Simulation summary

clean W(110), C atom (bonded to H and 2 N, and to 2 W of the surface) of intact adsorbed 1,2,4-triazole, adsorbate coverage of 0.88 per nm² by PBEsol ΔSCF on r²SCAN+rVV10 geometries (remark: its lab check passed, but had no case like this) -> C 1s BE (vs. EF, one-point calibration to experiment) 286.10 eV
unsupported (111) nanosheet comprising 5 cationic layers of m-HfO2 (P21/c), H2O coverage of 6 per 49 Å² on each side by PBEsol on r²SCAN+rVV10 geometries (remark: the same calculation in r2SCAN+rVV10 missed its lab check) -> surface energy per unit area (mean of both faces, relative to the crystal and free H2O at 0 K) -0.74 J/m², energy of adsorption on the initially bare film, per H2O (negative when energetically favoured) -1.084 eV
tetragonal (P42/nmc) HfO2 with Y on 12.5% of the cation sites and compensating vacancies on 3.12% of the O sites, with the dopants clustered on neighbouring sites, unstrained Hf28Y4O62 supercell by r²SCAN+rVV10 -> calculated density 9.871 g cm⁻³
amorphous phase of InGaZnO4 (3 K/ps quench), O atom (bonded to 2 In and 2 Ga; 2.98 Å from the defect) at an O vacancy (charge 0; the missing O was bonded to 1 In, 1 Ga and 2 Zn; nearest metals Zn at 1.4 Å, Zn at 1.7 Å, In at 2.3 Å, Ga at 2.7 Å and Ga at 3.1 Å) by LAK on r²SCAN geometries (remark: such values missed their lab check; a learned potential made the glass; includes a lasting rearrangement of the glass) -> ¹⁷O quadrupole coupling C_Q (eQV_zz/h) -4.15 MHz
ferroelectric Pca2_1 Hf0.5Zr0.5O2(111) film sandwiched between Ru(0001) electrodes under short-circuit conditions, 6 cation planes thick, ordered alloy, hcp Ru strained to fit the film, abrupt single-domain model, polarization counted from cubic fluorite, with Nb in place of all the outermost cations and 1/2 O added for each outermost cation at its top interface by PBEsol on r²SCAN+rVV10 geometries (remark: not checked against measurements; such voltages were far off in lab checks, mostly with the wrong sign) -> top-minus-bottom electron barrier asymmetry at D = 0, expressed as a voltage -0.31 V
freestanding Hf0.5Zr0.5O2 membrane with (001) faces and 6 cation layers, derived from the polar oIII polymorph (Pca2_1), polar axis c, Hf and Zr in alternate planes, with 1 × (O²⁻ added on the positive face and O²⁻ taken off on the negative face) per 26 Å² cell, faces named by its polarization as cut by one-shot HSE06 on r²SCAN+rVV10 orbitals and geometries (remark: not checked against measurements; the film left that phase as it relaxed, and what it became depends on the search; the k-mesh can miss a band edge) -> ionization energy at the positive polar face 8.09 eV, IP (P⁻ surface) 8.10 eV, electron affinity of the positive polar surface 2.77 eV, depth of the conduction band minimum below the vacuum level of the negative polar face 2.77 eV, calculated bandgap (counting any surface states) 5.33 eV
clean Co(0001), Cl atom (bonded to Si, and to Co of the surface) of intact adsorbed SiMe3Cl, adsorbate coverage of 1.19 per nm² by PBEsol ΔSCF on r²SCAN+rVV10 geometries (remark: not checked against measurements; at best metastable, as a reacted form is lower) -> core-level Cl 2p3/2 binding-energy shift (relative to Cl bonded to Si in gaseous SiMe3Cl, after adding the adsorbate-free surface's work function) -0.63 eV
the gas-phase dissociative ionization e⁻ + Zn(iPr)2 → Zn(iPr)⁺ + iPr + 2 e⁻ by r²SCAN-D4//ωB97X-D3(BJ) (remark: not checked against measurements) -> 0 K thermochemical threshold energy 9.08 eV
gaseous TaCl2(OMe)⁺, doublet, cation of: dichloro(methoxo)tantalum by ωB97X-D3(BJ) -> zero-point energy 1.217 eV, lowest harmonic frequency 31 cm⁻¹, highest vibrational frequency in the harmonic approximation 3210 cm⁻¹
4H-SiC in P63mc, No. 186, Nb_Si, Wyckoff 2a site, 4-fold coordinated by C, mean neighbour distance 1.88 Å by DD-RSH-CAM (remark: less sure for a partly filled d or f shell) -> (0/1+) donor level above the valence band 2.22 eV, (0/1+) donor level below the conduction band 1.12 eV, (1-/0) acceptor level above the valence band 2.89 eV, (1-/0) acceptor level below the conduction band 0.44 eV
amorphous ternary oxide containing indium and zinc in a mole ratio of 1 to 2, O atom (bonded to 3 In and 1 Zn at 2.04 to 2.25 Å), non-defective cell, melt-quench realization 1 by r2SCAN meta-GGA (remark: such values missed their lab check; a learned potential made the glass) -> ¹⁷O quadrupole coupling C_Q (eQV_zz/h) -2.61 MHz, electric field gradient asymmetry parameter 0.34
gas-phase reaction SiCl3N(CH3)2 → CH3NCH2 + SiHCl3 by transition-state theory on ωB97M-V//PBE0-D3(BJ) with Lindemann falloff (remark: this method missed its lab check on main-group rates) -> log10 of the rate constant in s⁻¹ at 300 °C in 100 Pa of N2 -16.2
H2* on O-precovered Ru(10-15), 11.8 O nm⁻², slab area 1.35 × 10⁻¹⁴ cm² per cell by rev-vdW-DF2 (remark: the search may have missed a lower arrangement of the layer) -> Bader net charge Q_ads 0.02 e, work function change upon adsorption, ΔΦ -0.28 eV, top harmonic vibrational frequency of the adsorbed species 2772 cm⁻¹
F-terminated Si(100)-(2×1) (one F per dimer atom), surface Si atom (bonded to F and 2 Si, and to O of the adsorbate; 1.4 Å below the adsorbate-free surface's top heavy atom; Si-F 1.61 Å, Si-Si 2.36 Å, Si-adsorbate O 1.61 Å) beside reacted H2O2 (split into 2 × OH (on Si)), adsorbate coverage of 0.85 per nm² by PBEsol ΔSCF on r²SCAN+rVV10 geometries (remark: other products may be lower) -> EB(Si 2p3/2) (adsorbate-free surface E_vac = 0, calibrated to one experimental line) 107.22 eV, EB(Si 2p3/2) − EB(substrate Si 2p3/2) 1.58 eV
polar orthorhombic (Pca21) HfO2 with La on 6.25% of the cation sites, Sc on 6.25% of the cation sites and compensating vacancies on 3.12% of the O sites, stress-free, one quasi-random Hf28La2Sc2O62 cell, uniform polarization reversal with oxygen crossing the cation planes, through Pbcm by HSE06 on r²SCAN+rVV10 geometries (remark: not checked against measurements) -> switching barrier Eb 169.2 meV per formula unit
am-SiO2 with a surface concentration of 4.1 Si-CH3 moieties per nm², surface C atom (bonded to 3 H, and to C of the adsorbate; 0.2 Å above the adsorbate-free surface's top heavy atom) beside reacted 2,2,6,6-tetramethyl-3,5-heptanedione (enol) (turned into C12H23O2 (with CH3 from the slab, on Si)), adsorbate coverage of 0.34 per nm² by PBEsol ΔSCF on r²SCAN+rVV10 geometries (remark: its lab check passed, but had no case like this; one small patch, and a learned potential made the glass; other products may be lower) -> EB(C 1s) (adsorbate-free surface E_vac = 0, calibrated to one experimental line) 289.36 eV
C54-TiSi2, V_Ti–Mn_Ti, at the energy minimum of the migration path by RPBE (remark: a rival form or path lies close; not checked against measurements) -> defect relaxation volume -13.1 Å^3
polar orthorhombic (Pca21) ZrO2 with La on 6.25% of the cation sites and Nb on 6.25% of the cation sites, stress-free, one quasi-random Zr28La2Nb2O64 cell, single domain, axis 1 the long one and 3 along the polarization as counted from fluorite by DFT-LDA (remark: not checked against measurements) -> piezoelectric strain constant d33 -4.7 pm/V, piezoelectric strain constant d31 -1.3 pm/V, piezoelectric strain constant d32 -2.3 pm/V, piezoelectric strain constant d15 -2.2 pm/V, piezoelectric strain constant d24 10.6 pm/V, thin-film piezoelectric coefficient d33,f along c, substrate-clamped -6.01 pm/V
reaction Mo((CH3)3CN)2(N(CH3)2)2* → Mo((CH3)3CN)2(CH3NCH2)(N(CH3)2)* + H* on Mo/N-terminated β-Mo2N(001) by harmonic transition-state theory on optB88-vdW//rev-vdW-DF2 (remark: the same calculation in rev-vdW-DF2 missed its lab check on barriers; the program warned about an electronic state) -> log10(kf/s⁻¹) at 200 °C 4.6, log10(kf/s⁻¹) at 300 °C 6.0, log10(kf/s⁻¹) at 400 °C 7.0, base-10 logarithm of the per-site reverse rate constant in s⁻¹ at 300 °C and unit coverages 4.7, log10 γ at 300 °C, γ = reaction probability per gas-surface collision 0.0
amorphous In-Ga-Zn oxide (In:Ga:Zn = 2:1:2), O atom (bonded to 2 In and 1 Zn; 3.24 Å from the defect) at an O vacancy (charge 0; the missing O was bonded to 1 In, 1 Ga and 1 Zn; nearest metals Zn at 1.7 Å, In at 1.8 Å, Ga at 2.4 Å, Zn at 2.9 Å and In at 3.2 Å) by r2SCAN meta-GGA (remark: not checked against measurements; a learned potential made the glass; with the core hole its sign may differ) -> ΔEB(O 1s, initial state) with respect to the pristine-film O average -0.40 eV, initial-state O 1s core-level binding energy shift relative to the same atom in the defect-free structure 0.10 eV
Si0.5Ge0.5(100)-(2×1), with one Cl on each dimer atom, etch step (*Si)2GeCl2 + HCl(g) → (*Si)GeCl3 + *SiH (HCl breaking the Ge-Si back bond; once the site has reacted with 1 Cl2), initial first coordination shell of one Ge: Cl at 2.14, 2.24 Å and Si at 2.37, 2.46 Å, in-plane cell area 1.22 nm² by transition-state theory on rev-vdW-DF2//r²SCAN+rVV10 (remark: r2SCAN+rVV10 missed its lab check on barriers; includes the strain of a crowded layer; one random arrangement of the alloy) -> log10 of the pseudo-first-order rate constant in s⁻¹ per free site, from the gas at 1 Torr and 25 °C -15.9, log10 of the pseudo-first-order rate constant in s⁻¹ per free site, from the gas at 1 Torr and 250 °C -7.6, log10 of the pseudo-first-order rate constant in s⁻¹ per free site, from the gas at 1 Torr and 600 °C -3.1, lg(k/s⁻¹) at 25 °C, reactant already adsorbed -9.6, lg(k/s⁻¹) at 250 °C, reactant already adsorbed -0.4
isolated neutral Se–Te atom pair, pair energy minus the sum of the isolated-atom energies, lowest state found by scalar-relativistic CCSD(T) (remark: not checked against measurements) -> V(r = 2.2 Å) -2.745 eV
SiHOC(CH3)(CHC(CH3)(O))(ads) on Mo(111) by RPBE//rev-vdW-DF2 (remark: the same calculation in rev-vdW-DF2 missed its lab check) -> E_f (vs. CH4(g), H2O(g), SiH4(g), H2(g)) 3.61 eV
rutile (TiO2), Ta_Ti by DD-RSH-CAM (remark: spin-orbit coupling matters here, and is left out; less sure for a partly filled d or f shell; this method missed its lab check) -> (0/1+) donor level above the valence band 3.40 eV, (0/1+) donor level below the conduction band 0.67 eV
gas-phase dissociation GaMe(Me-amd)⁻ → Ga(Me-amd) + CH3⁻, Me-amd: N,N'-dimethylacetamidinato by ωB97M-V//ωB97X-D3(BJ) (remark: not checked against measurements) -> ΔE_diss(0 K) 2.03 eV
gas-phase reaction CoCp(cod) → CoCp + cod, cod: 1,5-cyclooctadiene by r²SCAN-D4//PBE0-D3(BJ) (remark: not checked against measurements) -> DH_298 (bond dissociation enthalpy) 326.7 kJ/mol
isolated neutral V–W atom pair, pair energy minus the sum of the isolated-atom energies, lowest state found by scalar-relativistic PBE0 (remark: not checked against measurements; lacks spin-orbit coupling, which matters here) -> V(r = 1.6 Å) 1.189 eV, V(r = 1.8 Å) -1.528 eV, V(r = 2 Å) -2.034 eV
gas-phase dissociative ionization e⁻ + LaCl3(SMe2) → LaCl3 + Me2S⁺ + 2 e⁻ by PBE0-D3(BJ)//ωB97X-D3(BJ) (remark: not checked against measurements) -> 0 K thermochemical threshold energy 9.55 eV
SiH2Cl2(ads) on the mixed Ni–Si termination of NiSi(010) (unit cell edges b < a < c) by rev-vdW-DF2 -> ΔZPE_ads -0.02 eV, Bader net charge Q_ads -0.16 e, ΔΦ upon adsorption (1 adsorbate per 1.16 nm²) 0.22 eV, top harmonic vibrational frequency of the adsorbed species 1532 cm⁻¹
amorphous ZrO2 network, reaction Zr-O + H2 → Zr-H + H-O of one molecule with one Zr-O bond, one representative bond, d(Zr–O) = 2.12 Å, forming ∠Zr–O–Zr = 107° and 108°, attacked Zr bound to 7 O, leaving O to 3 Zr by rev-vdW-DF2 on r²SCAN+rVV10 geometries (remark: barely checked against measurements; a learned potential made the glass; other bonds change too; probably about 0.2 eV too low, to judge by coupled cluster on molecules; the search is unsure in glasses with a metal; the attacked bond doesn't fully break) -> TS energy (relative to the isolated molecule and bare glass) 2.34 eV, E_act with respect to the molecule's most favorable state next to the bond 1.04 eV
Σ59 (7-13)[11-2] symmetric tilt grain boundary in rock-salt TiN by RPBE (remark: not checked against measurements) -> work of separation (W_sep) 1.64 J/m²
the gas-phase dissociative electron attachment e⁻ + 1,4-C6H4(NH2)2 → C6H7N2 (SMILES [NH]c1ccc(N)cc1) + H⁻, parent molecule: 1,4-diaminobenzene by PBE0-D3(BJ)//ωB97X-D3(BJ) (remark: not checked against measurements) -> 0 K thermochemical threshold energy 2.94 eV